First-principles data

Al5Ag5Mg2 in Pmmm, No. 47 by r²SCAN → Fermi-level DOS projected onto Ag 4d orbitals (per eV per Ag atom) 0.052, Fermi-level DOS projected onto Al 3p orbitals (per eV per Al atom) 0.37
Mg3Se2S in Cc, No. 9 by r²SCAN+rVV10 → 4p orbital population per Se atom (occupied states) 5.4, occupied Se 4p band centre relative to the VBM -1.23 eV, 3p orbital population per S atom (occupied states) 5.5, occupied S 3p band centre relative to the VBM -1.74 eV
Ga2V4N in I4_1/amd, No. 141 by r²SCAN → N quadrupolar coupling constant C_Q (absolute value) 0.208 MHz, highest ν_NQR(N) 0.182 MHz
Zn8Au3La3 in Immm, No. 71 by r²SCAN → absorption cross section per unit volume of a small sphere in water from 400 to 700 nm 18 μm²/μm³, absorption cross section per unit volume of a small sphere in water from 700 to 1350 nm 4.5 μm²/μm³